Simulation summary

| Formula | Space group | Case | Method | Remark | Result |
|---|---|---|---|---|---|
| NaAuF4 | I4/mcm | - | DFT (PBEsol) | - | minimum optical phonon frequency ω_min at the Γ point (imaginary modes negative) 52.73 cm⁻¹ |
| Ta2RhPd | P4/mmm | - | SOGGA11 | - | theoretical energy gap 0.0 eV |
| FeAs2O | Pmc21 | uniaxial ε_[100] = -3.6%, ε⊥ = 0 | r2SCAN+D3(BJ) | - | average distance from each atom to its closest neighbor 2.009 Å; smallest first-neighbour distance of oxygen 1.865 Å; distance from O to its farthest first-shell neighbor 1.902 Å |
| MgZn3SSe3 | P3m1 | - | HSE06 hybrid DFT | doubtful: it includes the strain energy of another functional's geometry | formation energy -1.0 eV/atom |
| Mg4ZnS4Se | R3m | - | r2SCAN meta-GGA | - | cell volume per atom 23 Å3/atom |
| Hg3Zn2S4Te | R3m | - | PET-MAD-S 1.6 (machine-learned potential) | - | bulk modulus B0 56 GPa |
| Pd2ZnAl | Fm-3m | - | r2SCAN meta-GGA | - | theoretical energy gap 0.0 eV |
| Pd2AgZn | Fm-3m | at p = 16 GPa | SCAN+rVV10 | - | cell volume per atom 14 Å3/atom |
| SrTe | P63/mmc | at p = 4.5 GPa | DFT (PBEsol) | - | cell volume per atom 33 Å3/atom |
| FeAu | P4/nmm | - | HSE06 hybrid DFT | - | minimum optical phonon frequency ω_min at the Γ point (imaginary modes negative) 49.53 cm⁻¹ |
| AgCd2InS4 | I-42m | at p = 1.5 GPa | DFT-LDA | without LO-TO splitting | highest Γ-point phonon frequency 327 cm⁻¹ |
| Ca2HfVSb4 | P2/m | fixed Ca2HfZrSb4 cell | DFT (PBEsol) | - | magnetic moment 0.2 μB per atom |